First-principles data

Q: What does HSE06 on r2SCAN geometries give for an O atom (bonded to 1 In and 2 Ga at 1.84 to 2.20 Å) in amorphous In-Ga-Zn oxide (In:Ga:Zn = 4:2:3) (defect-free, quenched sample 3) (remark: such values missed their lab check; a learned potential made the glass)?
A: The electric quadrupole coupling constant C_Q of the O-17 nucleus is 5.17 MHz.